{"formula": "Co₃PW₂", "sg": "P6₃/mmc, hexagonal", "xc": "r²SCAN", "EFG V_zz (W) [×10²¹ V/m²]": -31.1, "η_Q(W)": 0.00, "EFG V_zz (Co) [×10²¹ V/m²]": 2.52, "η_Q(Co)": 0.73, "magnitude of C_Q(Co) [MHz]": 25.6, "highest Co NQR frequency [MHz]": 5.16}